Computed values

- Co₂Al₃(101) surface (I4/mmm, tetragonal), 8.6 Å film: PBEsol surface energy 2.58 J/m²
- Ta₈Ir (I4/mmm, tetragonal): r2SCAN lattice constant a 9.727 Å, lattice constant c 3.321 Å, density 17.33 g/cm³, mean distance to the nearest neighbour 2.815 Å, shortest distance between two atoms 2.807 Å
- TaPt₂Ni(100) surface (Pmmn, orthorhombic), 4.4 Å film: PET-OMat-S (machine-learned potential) surface energy 1.94 J/m²
- NiAs-type IrSn: r2SCAN energy of formation -0.25 eV per atom